| formula | space group | theory | volume [Å³/atom] |
|---|---|---|---|
| tetragonal Sr4Sb2S | I4/mmm, no. 139 | AM05 | 36.0 |